First-principles data

We ran GGA-PBEsol on the (001) facet of anatase-type ZrO$_{2}$ (I4$_{1}$/amd) (13.5 Å film) and found that its ionization energy is 5.98 eV.